First-principles data

## 3C-SiC (F-43m), Si on the C site (Si_C), 3C polytype, charge +1, spin 1/2, about Cs symmetry, nucleus: C with 4 Si at 1.88 to 1.90 Å, 3.1 Å from the atom with the most spin, mean of 2 alike
DFT-HSE06 results
isotropic HFCC for ¹³C: 7.35 MHz
b(¹³C) (where A∥ = a + 2b): 5.17 MHz
integrated spin magnetization in the atom's Voronoi volume: 0.047 electrons
PAW-sphere s spin population of the atom: 0.002 electrons
p-orbital spin population in the atom's PAW sphere: 0.028 electrons

## dissociation of Ni(CH3CH(CH3)NCHCHNC(CH3)CH3)* into Ni* and CH3CH(CH3)NCHCHNC(CH3)CH3* on Al-terminated Ni2Al3(10-11)
RPBE//rev-vdW-DF2 results
intrinsic activation energy of the surface step, from the adsorbed reactant: 0.60 eV

## monoclinic HfO2, vacancy-H pair (Vac_Hf–H_i), net spin 1 μB at charge 0 and 0 μB at charge -1
HSE06 + one-dimensional multiphonon theory results
remark: the host also self-traps holes; from an extrapolated curve; near or past the s-wave limit, so it only shows fast capture; such values missed their lab check badly, and real capture can be far faster
hole trapping cross-section at 300 K, direct multiphonon mechanism, trap charge -1 before capture: 3.5e-13 cm²
hole trapping cross-section at 150 K, direct multiphonon mechanism, trap charge -1 before capture: 5.9e-13 cm²
hole trapping cross-section at 450 K, direct multiphonon mechanism, trap charge -1 before capture: 2.5e-13 cm²
hole capture coefficient C_p at 300 K by direct multiphonon capture, initial charge state -1: 2.3e-06 cm³/s
local Arrhenius activation energy of the cross-section for capturing a hole at charge -1, near 300 K: -0.02 eV

## Pt(111) covered by one pseudomorphic Ru monolayer
DFT-PBEsol results
remark: the added element's arrangement is assumed
E_vac − E_F: 5.4 eV

## a (111) superlattice of perovskite BaTiO3 and BaZrO3, 3 and 1 cation planes in turn, stress-free, space group Cm, pseudocubic axes a ≤ b ≤ c, single domain at 0 K and fixed strain
DFT (LDA) results
remark: the same calculation in r2SCAN+rVV10 missed its lab check; functionals give different space groups; the cell is polar, so this may be a frozen ferroelectric's response
smallest principal component of the static permittivity tensor: 123
middle eigenvalue of the static dielectric tensor: 190
largest principal component of the total (electronic + ionic) static dielectric tensor: 510

## β-phase Si3N4 (0001) surface functionalized with NH2 at 6.0 groups/nm² and NH at 6.0 groups/nm², etch step (*N)2(*NH)Si(CH3) + HF(g) + H2O(g) → (*N)2SiF(CH3)···*NH2 + H2O(g) (HF adding across the Si-N back bond (to *NH), with H2O as the proton's relay), 1.50 nm² cell
HSE06-D3(BJ)//r2SCAN+rVV10 with a ωB97M-V cluster correction results
remark: r2SCAN+rVV10 missed its lab check on barriers; a proton is already shared or passed in the adsorbed state
intrinsic activation barrier (referenced to the adsorbed reactants): 1.27 eV

## missing O atom near the interface of amorphous La2O3 with amorphous HfO2, 2.3 Å into the amorphous La2O3 from interface 1, at a site bonded to 4 La, Fermi level at the VBM of amorphous La2O3, against O2 molecules
HISS results
remark: one site in one model; not converged with the cell's size; not checked against measurements
formation energy (q = -2): 15.86 eV

## HfO2 (polar orthorhombic, No. 29) doped with Sr and W on 6.25% and 6.25% of the cation sites respectively, stress-free, one quasi-random Hf28Sr2W2O64 cell, single domain, axis 1 the long one and 3 along the polarization as counted from fluorite
r2SCAN+rVV10 results
clamped-ion term e33^(0): 0.61 C/m²
internal-strain contribution to the piezoelectric constant e33: -2.22 C/m²
clamped-ion elastic modulus C33: 445 GPa

## wurtzite AlN (P63mc), Na on Al's site, charge 0, spin 1, about Cs symmetry
DFT-HSE06 results
net unpaired spin on all aluminum atoms combined: 0.00 electrons
net unpaired spin on all nitrogen atoms combined: 1.95 electrons
net unpaired spin on all sodium atoms combined: 0.06 electrons

## cation–anion co-doped tetragonal ZrO2 (P42/nmc) with Al on 6.25% of cation sites and Cl on 3.12% of anion sites, stress-free, one quasi-random Zr30Al2O62Cl2 cell
DFT-r2SCAN results
remark: the same calculation in r2SCAN+rVV10 missed its lab check
mean static relative permittivity at constant strain: 60.3
smallest principal component of the clamped static dielectric tensor: 18.2
middle eigenvalue of the static dielectric tensor at fixed strain: 77.7
largest principal static ε_r at constant strain: 84.9

## pristine Cu(111) after an uptake of 6.1 H atoms nm⁻², recoil ejection of CuH from the surface, kick along the outward normal to the group CuH as a whole with ligands that it shared with its neighbours, which has 9 Cu-Cu, 1 Cu-H and 2 H-Cu bonds to the surface and whose Cu lies 0.94 Å below the highest atom, 0.66 nm² cell at 0 K, one trajectory after a recoil of 5.365 eV
r2SCAN molecular dynamics results
trajectory angle to the surface normal upon detachment of the copper: 7 degrees
lateral kinetic energy of the Cu atom as it clears the surface: 0.01 eV
slab kinetic energy at the moment of Cu escape: 0.17 eV
largest slab-atom displacement at the moment the ejected Cu comes clear: 0.36 Å

## amorphous In-Ga-O with In:Ga = 1:2, Ga atom (bonded to 4 O; 3.88 Å from the defect) (the higher in coupling of 2 such) at an O vacancy holding two H (charge +2; as one H on metal and a hydroxyl; the missing O was bonded to 3 Ga; nearest metals Ga at 2.0 Å, Ga at 2.1 Å, Ga at 2.3 Å, Ga at 2.8 Å and Ga at 3.1 Å)
HSE06 on r2SCAN geometries results
remark: such values missed their lab check; a learned potential made the glass
⁷¹Ga QCC (C_Q): 11.5 MHz

## amorphous In-Ga-Zn oxide (In:Ga:Zn = 10:1:1), In atom (neighbours O at 2.03, 2.07, 2.10 and 2.15 Å; nearest metal In at 3.21 Å; 2.39 Å from the defect) at an O vacancy holding one H (charge 0; as H on metal; the missing O was bonded to 2 In and 1 Ga; nearest metals In at 2.1 Å, Ga at 2.2 Å, In at 2.4 Å, Zn at 3.8 Å and In at 3.9 Å)
DFT-r2SCAN results
remark: a learned potential made the glass; it may ionize in a larger cell; this form is never the stable one in HSE06
integrated s spin density within the atom's PAW sphere: 0.007 electrons
p-orbital spin population in the atom's PAW sphere: 0.009 electrons
d-orbital spin population in the atom's PAW sphere: 0.005 electrons

## the aqueous cleavage of the Si-O bond of Si(OH)3-OPO(OH)2 (a cluster model of phosphosilicate glass) by F⁻ with NH4⁺, 3 further explicit waters, etchant at 1 mol/L, its parts already together, associative path
ωB97M-V/C-PCM//B3LYP-D4 results
remark: this method missed its lab check; the change with temperature is unreliable
log10 of the reaction rate per bond in 1/s from the Eyring equation at 80 °C with the preassociated etchant complex at 1 M: 7.9

## the aqueous cleavage of the Si-H bond of Si(SiH3)3-H (a cluster model of silicon) by water, 1 further explicit water, in pure water, direct path with no adduct
B3LYP-D4/C-PCM results
remark: this method missed its lab check
Gibbs energy change at 25 °C on going from the structure at the foot of the ωB97M-V barrier to the one at its top: 186.1 kJ mol⁻¹

## hydroxylated anatase TiO2(001) at a terminal OH coverage of 4.7 nm⁻², C atom (bonded to H and 2 C; one of 4 alike) of intact adsorbed benzotriazole, coverage 0.78 per nm²
r2SCAN on r2SCAN+rVV10 geometries results
remark: the real surface's full reconstruction is left out
ground-state q_Bader(C): 0.03 e
final-state partial charge on C from Bader analysis, including the charge of the core hole: -1.24 e
screening electrons gained by the adsorbate with the core hole (Bader count, which overstates charge transfer): 0.09
range of initial-state C 1s core-level shifts among like atoms (max − min): 0.19 eV

## amorphous In-Ga-Zn-O (In:Ga:Zn = 1:3:6), Zn atom (neighbours O at 2.00, 2.01 and 2.04 Å; H at 1.69 Å; nearest metal Zn at 2.85 Å; 1.69 Å from the defect) at an O vacancy holding one H (charge 0; as H on metal; the missing O was bonded to 1 Ga and 3 Zn; nearest metals Zn at 1.6 Å, Ga at 1.8 Å, Zn at 2.2 Å, Zn at 2.7 Å and Zn at 3.5 Å)
LAK on r2SCAN geometries results
remark: a learned potential made the glass; this form is never the stable one in HSE06
integrated s spin density within the atom's PAW sphere: 0.004 electrons
p-orbital spin population in the atom's PAW sphere: 0.004 electrons
d-orbital spin population in the atom's PAW sphere: 0.008 electrons

## outward diffusion of F at the Rh(110) surface, 1.6 F atoms/nm², from its most stable site up to 2.15 Å deep to that on the surface
RPBE + harmonic transition-state theory on rescaled rev-vdW-DF2 geometries and vibrations results
remark: not checked against measurements; a host atom moved far off its site; the saddle leads to a state with a displaced host atom
log₁₀(k/s⁻¹) at 200 °C: 9.5
log₁₀(k/s⁻¹) at 300 °C: 10.1
log₁₀(k/s⁻¹) at 400 °C: 10.5

## diamond cubic Si (Fd-3m), Zn on Si's site next to interstitial F, net spin 2 μB at charge +1 and 1 μB at charge 0
HISS results
remark: the spin is unsure
mass-weighted atomic displacement between the relaxed +1 and 0 charge states: 3.23 amu^½ Å
largest atomic displacement between the +1 and 0 charge states: 0.50 Å

## Pca2₁ ZrO2 with 12.5% Ce on the cation sites, (001) film at -2% biaxial strain, one quasi-random Zr28Ce4O64 cell, lowest unconstrained path found for polarization reversal in 32 formula units
r2SCAN+rVV10 results
remark: not checked against measurements
polarization reversal barrier: 19.4 meV per formula unit

## first intermediate in the aqueous cleavage of the Ge-Ge bond of Ge(OH)2-Ge on an edge of a ten-atom cage cut from germanium and capped with H, as on a (100) face (a cluster model of germanium) by F⁻, 3 further explicit waters, etchant at 1 mol/L, associative path; at this point: adduct
B3LYP-D4/C-PCM results
Ge-Ge bond distance (bond to the leaving group): 2.452 Å
new Ge–F bond length: 2.162 Å
bond angle between the newly attached and departing groups: 88 degrees

## decomposition of WCl5* to WCl4* + Cl* over silicon-terminated tetragonal WSi2(112) with preadsorbed hydrogen (7.2 atoms/nm²), 1.24 nm² cell
harmonic transition-state theory on r2SCAN+rVV10//rev-vdW-DF2 results
remark: the same calculation in rev-vdW-DF2 missed its lab check on clean surfaces' barriers; the surface itself rearranges; the layer rearranges into a higher form than its reference, and a lower one may exist; may be too fast, as any rise to the separated fragments isn't counted
log10(s_r) at 300 °C, with s_r the reactive sticking coefficient without blocking by the layer: 0.0

## Al/Al(111), single adatom at an A-type step with alternating Al and Ti edge atoms
RPBE results
remark: the same calculation in r2SCAN+rVV10 missed its lab check on barriers; the slab's magnetism may be an artefact; the added element's arrangement is assumed
hop barrier for an adatom attached at the step's foot, moving along the step: 0.609 eV
Ehrlich–Schwöbel barrier via hopping (saddle-point energy at the step minus that on the terrace): 0.136 eV

## non-crystalline Zn2SiO4, reaction Zn-O + HF → Zn-F + H-O of one molecule with one Zn-O bond, at one 1.95 Å bond picked as typical, with the attacked Zn bonded to 4 O, and the leaving O to 1 Si and 2 Zn at angles of 109° and 135° to the bond
PBE0-D3(BJ) on r2SCAN+rVV10 geometries results
remark: a learned potential made the glass
computed band gap at Γ of the host cell before the molecule is added: 4.85 eV
computed band gap E_g of the simulation cell (Γ point, pre-reactive complex): 4.81 eV

## β-phase ZrF4(100), ligand transfer F* + Al(CH3)2(OCH3) → OCH3* + AlF(CH3)2, which hands OCH3 to a top Zr atom (originally bonded to 6 F), 1.54 nm² cell
r2SCAN+rVV10 results
remark: this method missed its lab check on barriers; a higher saddle may lie on the way; a lower path may exist; a more strongly bound state lies off this path
highest overall barrier between any state and a later state, with the desorption step counted: 1.89 eV

## WS2 (P63/mmc), 2H polytype, in shear on (0001) along [1-100], other stresses relaxed
r2SCAN+rVV10 results
relative change in shear-plane spacing at 5.7% shear strain: 0.7 %
relative change in shear-plane spacing at 6.1% shear strain: 0.7 %
relative change in shear-plane spacing at 7% shear strain: 0.9 %

## Pmc21 MgZnO2 doped with 2.6×10^21 cm^-3 Sn on Mg sites (12.5% substitution), ordered alloy, periodic array of neutral dopants, at the undoped r2SCAN lattice, no spin-orbit coupling
DFT-r2SCAN results
remark: not checked against measurements; the host is distorted throughout the cell
energy shift upon doping of the lowest component of the split valence band maximum: -0.275 eV
VBM spectral weight (lowest split component): 37 %
doping-induced shift of the second-lowest sublevel of the split valence band edge: 0.103 eV
spectral weight in the next-to-lowest level arising from valence band edge splitting: 44 %

## gaseous Te(NH2)(NEt2), name: amido(diethylamido)tellurium
binary-encounter-Bethe (BEB) theory on Hartree-Fock orbitals with an ωB97M-V threshold results
remark: this method missed its lab check
peak value of the total electron ionisation cross-section Q_ion: 20.1 Å²

## amorphous In-Ga-O with In:Ga = 2:1, O atom (bonded to 3 In and 1 Ga; 3.81 Å from the defect) at an O vacancy (charge +2; the missing O was bonded to 4 In; nearest metals In at 1.8 Å, In at 2.3 Å, In at 2.5 Å, In at 2.8 Å and Ga at 3.5 Å)
DFT-r2SCAN results
remark: not checked against measurements; a learned potential made the glass; includes a lasting rearrangement of the glass; without the cell's charged background, about 0.2 eV higher per unit of positive charge; with the core hole its sign may differ
O 1s binding energy shift in the initial-state approximation, relative to the O mean in the pristine film: 0.48 eV
initial-state O 1s core-level binding energy shift relative to the same atom in the defect-free structure: -0.15 eV

## bilayer of SnSSe (Se-Sn-S from the bottom) on SnSSe (S-Sn-Se from the bottom) in AbC BcA stacking, sites lettered from the bottom, anions in capitals
optB86b-vdW results
remark: not checked against measurements
interlayer shear frequency ω_S in the rigid-layer model: 13.8 cm-1
layer-breathing mode (LBM) frequency for rigid layers: 28.0 cm-1

## reaction Ru(dmbd)(CO)3* → Ru(dmbd)(CO)2* + CO* on Ru(10-15) precovered with 11.8 H per nm², 1.69 nm² cell, dmbd: 2,3-dimethylbutadiene
r2SCAN+rVV10//rev-vdW-DF2 results
remark: the same calculation in rev-vdW-DF2 missed its lab check on clean surfaces' barriers; the clean surface was searched harder than the layer; it binds differently on the clean surface
ΔE_TS relative to the clean surface (gas-phase reference for both): 2.39 eV

## TaNI3* + HI* formation from Ta(HI)NI3* on the (10-11) plane of ε-TaN with a terminating N layer
harmonic transition-state theory on RPBE//rev-vdW-DF2 results
remark: only an estimate, as no saddle converged
log10(k_1/s⁻¹), forward step, T = 200 °C: 10.0
log10(k_1/s⁻¹), forward step, T = 300 °C: 10.5
log10(k_1/s⁻¹), forward step, T = 400 °C: 10.9
log10 of the reverse reaction rate per site in s⁻¹ at unit coverages and 300 °C: 0.4